First-principles data

GGA-PBEsol gives the (110) surface of VNi2Al (space group Fm-3m) (4.1 Å film) a vacuum work function of 4.77 eV.

LDA gives the (010) facet of Ni5Ti (space group Cmmm) (21.1 Å slab) a vacuum work function of 4.45 eV.

AM05 predicts that the (010) surface of TaNbMoP3 (space group Cm) (6.5 Å film) has a vacuum work function of 3.99 eV.

GGA-PBEsol predicts that the (10-10) facet of Fe3Sn (space group P63/mmc) (4.6 Å slab) has a vacuum work function of 4.57 eV.

r²SCAN+rVV10 gives the (010) surface of LaY5Sb6 (space group C2/m) (6.5 Å film) a vacuum work function of 4.03 eV.

HSEsol predicts that the (001) facet of Ge3MgSr (space group Cmcm) (6.1 Å slab) (remark: doubtful) has a vacuum work function of 4.04 eV.

GGA-PBEsol gives a (001) film of WCr2 (about 13 Å thick, with Mn for the outermost Cr) a vacuum work function of 4.13 eV.

LDA predicts that the (001) facet of La4Se5Y (space group I4/m) (6.0 Å slab) has a vacuum work function of 3.12 eV.